With DFT-r2SCAN, we obtain for the point defect Be_i in Ta2V2C3 [C2/m, No. 12] an E_bind (single Be interstitial) of -1.87 eV, a V(host + one Be atom) − V(host) of 6.9 Å³ and a difference in total cell magnetic moment (with minus without one interstitial Be atom) of 0.00 μ_B. Calculations on Mn3Al9Si [P6_3/mmc, No. 194] with DFT-r2SCAN yield a largest local moment of 1.94 μ_B, a μ0M of 0.33 T, an absolute DOS spin polarization at EF of 4 % and a min(E_non-FM) − EFM of 8 meV per magnetic atom. Calculations on Al2Te5 [C2/m] with r2SCAN+rVV10 yield a V/N of 32 Å³ per atom. With the study of a defect (r2SCAN, against HSE06's band edges), we obtain for interstitial Li in BeCdGe2As4 [I-4] a defect formation energy at mid-gap under the most favorable growth conditions of 0.88 eV and an interstitial formation energy at mid-gap (elemental reference) of -0.41 eV.